crystal & space group & theory & result \\
\hline
NiCr$_{5}$S$_{8}$ & P2/m & DFT (r2SCAN) & magnetization 0.70 T; spin polarisation at the Fermi level 100 % \\
TaV2S6 & P-1 & r2SCAN+rVV10 & magnetization 0.19 T; spin polarisation at the Fermi level 55 % \\
NaPu(SO4)2 & I-4 & DFT (r2SCAN) & magnetization 0.42 T \\
Na3Y2USe6 & C2/m & r2SCAN+rVV10 & magnetization 0.11 T \\
Ti$_{2}$CrNiRh$_{2}$Al$_{2}$ & P-4m2 & DFT (r2SCAN) & magnetization 0.12 T; spin polarisation at the Fermi level -11 % \\
Cs$_{2}$Na$_{2}$BaF$_{7}$ & C2/m & DFT (r2SCAN) & magnetization 0.053 T; spin polarisation at the Fermi level -68 % \\
Co$_{3}$InSn$_{5}$ & P6/mmm & DFT (r2SCAN) & magnetization 0.081 T; spin polarisation at the Fermi level -4 % \\
Co$_{2}$Ni$_{4}$Cu & R-3m & DFT (r2SCAN) & magnetization 1.01 T; spin polarisation at the Fermi level -69 % \\